First-principles data

Crystal & Symmetry & Case & Theory & Remark & Result \\
\hline
wurtzite gallium mononitride & - & B–B complex (B(Ga)–B(Ga)), defect charge +1, electron spin 1/2, point symmetry ~C1 & PBEsol on HSE06 geometries & - & net spin on all the B atoms 0.00 electrons; net spin on all the Ga atoms 0.01 electrons; net spin on all the N atoms 0.99 electrons \\
4H-carborundum & - & B–O complex (B(Si)–O(C)), 4H, charge state 0, S = 1/2, hexagonal C and quasi-cubic Si sites, approximately Cs symmetry & HSE06 & - & net spin on all the B atoms 0.27 electrons; net spin on all the C atoms 0.20 electrons; net spin on all the O atoms 0.03 electrons; net spin on all the Si atoms 0.50 electrons \\
α-quartz silicon(IV) oxide & No. 154 & B–Cu complex (B(Si)–Cuᵢ), defect charge +1, electron spin 1/2, point symmetry ~C1 & PBEsol on HSE06 geometries & - & net spin on all the B atoms 0.00 electrons; net spin on all the Cu atoms 0.60 electrons; net spin on all the O atoms 0.40 electrons; net spin on all the Si atoms 0.01 electrons \\
diamond cubic elemental silicon & - & B interstitial (Bᵢ), q = 0, S = 1/2, approximate Cs symmetry & DD-PBE0 on HSE06 geometries & this charge is never the stable one & net spin on all the B atoms 0.32 electrons; net spin on all the Si atoms 0.68 electrons \\
hexagonal boron nitride & - & N-site C (C(N)), at the measured lattice, charge 0, spin 1/2, about D3h symmetry & PBEsol on HSE06 geometries & - & net spin on all the B atoms 0.17 electrons; net spin on all the C atoms 0.52 electrons; net spin on all the N atoms 0.31 electrons \\